{"formula": "BiSbSe2Te", "sg": "R3m", "xc": "optB88-vdW", "frequency of the lowest Γ-point optical mode (negative values denote imaginary frequencies) [1/cm]": 43.21}
{"formula": "cubic Br₃CsGe", "sg": "Pm3̄m", "xc": "r2SCAN", "frequency of the lowest Γ-point optical mode (negative values denote imaginary frequencies) [1/cm]": -105.4}